## α-quartz silicon dioxide (P3221), H–S defect pair (H_i–S_O), q = -1, point group C1
PBEsol at r2SCAN's lattice results
length of the defect's H-Si bond: 1.502 Å

## silicon (Si), H–Ge defect pair (H_i–Ge_Si), q = +1, near-C_3v geometry
HSE06 at r2SCAN's lattice results
remark: the structure may be metastable in r2SCAN
H–Si bond length at the defect (64-site supercell, single k-point): 1.551 Å

## HfSiO4 (I41/amd), F on O's site next to interstitial H, charge 0, C1 symmetry
PBEsol at r2SCAN's lattice results
H–Si bond length at the defect (96-site supercell, single k-point): 1.481 Å
F–H bond length at the defect (96-site supercell, single k-point): 2.041 Å